Simulation summary

[r2SCAN] CaIrSb (calcium iridium antimonide) (No. 189): theoretical band gap = 0.00 eV
[r2SCAN] Ce-Ni-Ga compound CeNiGa (No. 189): formation energy = -0.60 eV/atom
[r2SCAN] K2MgCdBr6 (potassium magnesium cadmium bromide) (No. 12): formation energy = -1.63 eV/atom
[r2SCAN] Ge (Ia-3): theoretical band gap = 0.00 eV
[r2SCAN] NaAu2In (P63/mmc): density = 10.45 g/cm³, energy above competing phases = 47 meV/atom, cohesive energy = 2.90 eV/atom, states at Fermi level = 0.34 per eV per atom
[r2SCAN+rVV10] AgMn2InTe4 (I-42m): density = 5.46 g/cm³, energy above competing phases = 8 meV/atom, cohesive energy = 3.28 eV/atom
[r2SCAN] Ba4Fe3HfO12 (barium iron hafnium oxide) (No. 160): formation energy = -2.59 eV/atom
[HSE06] NaLiAuBi (Pmmn): theoretical band gap = 0.15 eV